Computed values

Within HISS, a V_O defect in the vicinity of the polar-face 4H-SiC/nitrided SiO₂ interface (0.6 Å into the amorphous SiO2 from interface 2, the C face, (000-1), of 4H-SiC against nitrided SiO2, total charge 0, reaction: Si-C + H2 → Si-H + H-C) (remark: one path at one site in one model; not checked against measurements) is found to have a reverse energy barrier of 2.79 eV.
Within LAK with a full core hole on r²SCAN geometries, an O atom (neighbours Zn at 2.01 Å (which has 4 O), Ga at 2.02 Å (3 O), In at 2.21 Å (5 O), In at 2.21 Å (4 O); 2.51 Å from the defect) at an O vacancy (charge 0; the missing O was bonded to 2 In and 1 Ga; nearest metals Ga at 1.4 Å, In at 1.7 Å, In at 2.3 Å, Ga at 3.3 Å and Zn at 3.8 Å) in low-density non-crystalline InGaZnO₄ (mass density 4.75 g/cm³) (spectral broadening 1 eV, measured ZnO peak used as the energy calibration standard) (remark: such values missed their lab check; a learned potential made the glass) is found to have an O K-edge absorption onset at a cross section of 0.25 Mb of 531.08 eV, an O K-edge XAS centroid (528–548 eV) of 538.18 eV, an O K-edge XAS peak position (1st of 4 peaks) of 534.6 eV, a position of the 2nd of 4 oxygen K-edge absorption peaks of 536.7 eV, a position of the 3rd of 4 oxygen K-edge X-ray absorption peaks of 541.9 eV and a photon energy of the 4th of 4 absorption maxima at the oxygen K edge of 543.8 eV.
Within RPBE at r²SCAN's lattice, the Hf–N complex (HfY–NO) in cubic yttrium oxide (charge state 0, C1 symmetry) is found to have a bond length r(N–Hf) in the defect centre of 2.044 Å.
Within PW6B95-D3(BJ)//ωB97X-D3(BJ), the gas-phase oxidative addition WCp2 + Cl2 → WCp2Cl2 (remark: the same calculation in ωB97M-V missed its lab check on activation energies; spin-contaminated; strong spin-orbit coupling is left out) is found to have a ΔH‡ (298 K, singlet path, vs. separated reactants) of 5.1 kJ mol⁻¹.
Within PBEsol ΔSCF on r²SCAN+rVV10 geometries, a Ru atom (bonded to 8 C, and to Cu of the surface) of intact adsorbed RuCpEt(CO)2 on clean Cu(111) (adsorbed at an areal density of 1.14/nm²) (remark: its lab check passed, but had no case like this; its calibration, in a metal, may not carry over; less sure for a transition metal in a compound) is found to have a Ru 3d5/2 BE (vs. E_F, one-point calibration to experiment) of 280.63 eV.
An In atom (bonded to 6 O; 2.72 Å from the defect) at interstitial H (charge +1; as a hydroxyl; nearest metals Zn at 2.3 Å, Zn at 2.4 Å, In at 2.5 Å, Zn at 2.5 Å and Zn at 2.6 Å) in amorphous In-Zn oxide (In:Zn = 1:2) was studied in LAK on r²SCAN geometries (remark: such values missed their lab check, which had only other elements; a learned potential made the glass), where its C_Q (e²qQ/h) of ¹¹⁵In equals -91 MHz.
Within HSE06 on r²SCAN geometries, a Zn atom (bonded to 4 O; to 5 O without the defect; 2.49 Å from the defect) at an O vacancy holding one H (charge +1; as H on metal; the missing O was bonded to 2 In, 1 Ga and 1 Zn; nearest metals Ga at 1.7 Å, In at 2.2 Å, In at 2.5 Å, Zn at 2.5 Å and Ga at 3.2 Å) in amorphous In-Ga-Zn-O (In:Ga:Zn = 2:1:3) (remark: such values missed their lab check; a learned potential made the glass) is found to have a ⁶⁷Zn quadrupole coupling constant (C_Q) of 23.1 MHz.
Within ωB97X-D3(BJ), the product complex of the gas-phase reaction CoCp2 + SiCl(OSiH3)3 → CoCpCl + Si(OSiH3)3(cyclo[CHCHCHCHCH]) (doublet; second reactant: a molecular model of a chloride; surface modeled: silica) is found to have a r_Co–C (bond cleaved in the reaction) of 2.15 Å, a Co-C Mayer bond order (bond broken by the reaction) of 0.92, a r_Si–Cl (bond cleaved in the reaction) of 3.26 Å, a Si-Cl Mayer bond order (bond broken by the reaction) of 0.09, a separation of the cobalt and chlorine atoms between which the reaction forms a bond of 2.18 Å and a Mayer bond order of the Co–Cl bond formed in the reaction of 0.79.
the gas-phase dissociative ionization e⁻ + TaCl3Br2 → TaCl2Br2 + Cl⁺ + 2 e⁻ was studied in CCSD(T)//ωB97X-D3(BJ) (remark: not checked against measurements), where its thermochemical threshold at 0 K equals 16.45 eV.
Within r²SCAN+rVV10, a hexagonal wurtzite Al₀.₆₇Sc₀.₃₃N(0001) slab between the Ti-terminated (111) surfaces of two TiN electrodes shorted together (8 cation planes thick, ordered alloy with zigzag chains of the rarer cation, rock-salt TiN strained to fit the film, abrupt single-domain model, polarized from bottom to top, with one added H atom in the layer of cation plane 7 from the bottom, one per 55 Å², neutral cell, planes counted from the interface that the polarization points away from) (remark: not checked against measurements; the electrode is strained by up to 5.6%) is found to have a defect-induced band shift in cation layer 7 with respect to the Fermi level of -0.68 eV and a defect-induced band shift in cation layer 8 with respect to the Fermi level of -0.31 eV.
MgZnO₂ (Pmc2₁) with 3.12% In on the Mg site, 6.6×10²⁰ In atoms/cm³ (ordered-alloy model without spin-orbit coupling, periodic arrangement of neutral dopant atoms, undoped bulk r2SCAN cell dimensions) was studied in r2SCAN meta-GGA (remark: not checked against measurements), where its Fermi level relative to the conduction band minimum equals 0.675 eV.
Silver atoms randomly occupying cobalt lattice sites in cobalt disilicide in #225 (Co-site fraction 36%, overall site fraction 12.1/100) was studied in DFT (PBEsol), where its density of states at the Fermi level equals 0.28 states/(eV atom).
Within rev-vdW-DF2, S at the coincidence interface of Cu(111) with two sheets of 2H-MoS2 (1 solute per 1.04 nm², 19:12 surface unit cell match, twist angle 6.6°, MoS₂ strain -0.2% and -0.2%) (remark: not checked against measurements; an idealized interface, with no sites tried inside the MoS2) is found to have a solute segregation energy to the lowest-energy site from a substitutional site in bulk Cu (negative if bound) of -0.88 eV.
Ti-O bond breaking by HF(aq) in TiO₂ modeled as a Ti(OH)₃-OTi(OH)₃ cluster (with 4 extra explicit water molecules and 1 M etchant, route where the new group first attaches to the metal) was studied in ωB97M-V/SMD//B3LYP-D4 (remark: this method missed its lab check; includes the metal's uptake of water; the metal may hold too few waters; forms with a further bridge, which can be much lower, were left out), where its Gibbs free energy of the reactant complex relative to the separated reactants at 25 °C equals -4.5 kJ mol⁻¹, its Gibbs free energy change at 25 °C from the separated reactants to transition state 1 (Ti-F bond-forming step) equals 6.2 kJ mol⁻¹, its Gibbs free energy of the intermediate (bond intact, new non-water ligand on the metal) relative to the separated reactants at 25 °C equals -47.7 kJ mol⁻¹, its G_rel(TS2) at 25 °C (Ti–O bond rupture, isolated reactants = 0) equals -5.8 kJ mol⁻¹ and its ΔG(separated reactants → product complex) at 25 °C equals -11.6 kJ mol⁻¹.
An O atom (of a hydroxyl; neighbours In at 2.24 Å (which has 6 O), In at 2.28 Å (5 O), In at 2.33 Å (6 O); H at 1.004 Å; 1.0 Å from the defect) at interstitial H (charge +1; as a hydroxyl; nearest metals In at 2.6 Å, In at 2.6 Å, In at 2.6 Å, In at 2.8 Å and In at 3.2 Å) in a-InGaO (In:Ga = 3:1) was studied in r2SCAN meta-GGA (remark: not checked against measurements; a learned potential made the glass; includes a lasting rearrangement of the glass; without the cell's charged background, about 0.2 eV higher per unit of positive charge; with the core hole its sign may differ), where its O 1s XPS binding energy shift (initial-state approximation) referenced to the mean of all O sites in the defect-free film equals 0.50 eV and its initial-state ΔBE(O 1s) vs. the same atom without the defect equals 0.96 eV.
Within DD-PBE0 on HSE06 geometries, Au on Si's site next to Bi on Si's site in diamond cubic Si in Fd-3m (charge +1, spin 3/2, about C3v symmetry, nucleus: Si with 4 Si at 2.34 to 2.36 Å, 3.91 Å from the atom with the most spin, mean of 6 alike) (remark: the ground state is unsure) is found to have a ∫(ρ↑ − ρ↓) dV over the atom's Voronoi cell of 0.039 electrons.
Within r2SCAN meta-GGA, zirconium in #194 (under uniaxial tension along [21̄1̄0], all other stress components relaxed) is found to have an ε_trans along [0001] at ε_axial = +1% of -0.3 %, an ε_trans along [0001] at ε_axial = +2.5% of -0.7 %, an ε_trans along [0001] at ε_axial = +3.8% of -1.0 %, an ε_trans along [0001] at ε_axial = +4.4% of -1.3 %, an ε_trans along [0001] at ε_axial = +5% of -1.5 % and an ε_trans along [0001] at ε_axial = +5.3% of -1.7 %.
atomic H adsorbed on Al-terminated γ-TiAl(110) precovered with 8.8 C per nm² (1.37 nm² cell) was studied in rev-vdW-DF2 (remark: the surface itself rearranges; the layer rearranges into a lower form than its reference; the layer has a lower arrangement that the search missed; may include a further rebuilding of the surface; the layer is metastable), where its ΔWF on adsorption equals 0.05 eV and its top harmonic vibrational frequency of the adsorbed species equals 1348 cm-1.
A Zn atom (bonded to 4 O at 1.92 to 2.11 Å) in a-InZnO (In:Zn = 1:3) (pristine, quenched model 5) was studied in r²SCAN with semicore states (remark: such values missed their lab check; a learned potential made the glass), where its ⁶⁷Zn quadrupole coupling constant (C_Q) equals 24.6 MHz.
Ni diffusing by the vacancy mechanism in AlOs in #221 (Al-site substitutional–vacancy pair, vacancy also on the Al site) was studied in optB86b-vdW on r²SCAN geometries (remark: not checked against measurements; in the lowest pair an atom of Os has filled the Al vacancy and left its own site empty), where its solute–vacancy binding energy (positive = attractive) equals 0.18 eV.
Within rev-vdW-DF2, SiH₃ on Ni/Si-terminated NiSi(111) + 1.9 Me-amd/nm² precoverage (1.54 nm² cell, Me-amd: N,N'-dimethylacetamidinate) (remark: the layer rearranges into a higher form than its reference, and a lower one may exist; the search may have missed a lower arrangement of the layer) is found to have a shortest adsorbate-surface Si-Si bond length of 2.35 Å and a length of the longest Si-H bond within the adsorbed species of 1.51 Å.
GaAs (F-43m) with Y on 6.25% of the Ga sites (1.4×10²¹ cm⁻³) (periodic array of neutral dopants, at the undoped r2SCAN lattice, no spin-orbit coupling) was studied in HSE06 on r²SCAN geometries (remark: this method missed its lab check), where its calculated dopant-induced band-gap change ΔE_g between host-derived band edges equals 0.225 eV.
a vacant In site close to the coherent, pseudomorphic In₀.₅Ga₀.₅As/InP(001) interface (0.8 Å into the InP from interface 1, at a site bonded to 2 As + 2 P, Fermi level at the VBM of In0.5Ga0.5As, against tetragonal In) was studied in HSE06 hybrid DFT (remark: one site in one model; a hybrid's energy for a metal is a doubtful reference; not checked against measurements), where its ΔE_f, charge state -2 equals 4.49 eV and its ΔE_f, charge state -3 equals 5.10 eV.
Within rev-vdW-DF2, a 2-atom Bi cluster on a free monolayer of MoS2, with one top S in 16 missing (lowest form found, unreacted with the surface) (remark: the same calculation in r2SCAN+rVV10 missed its lab check; each separated part has a vacancy of its own; the flat form isn't level) is found to have an island binding energy per atom with respect to well-separated adatoms (> 0 if bound) of -0.90 eV and an energy to remove one atom from the cluster as an isolated adatom of -1.80 eV.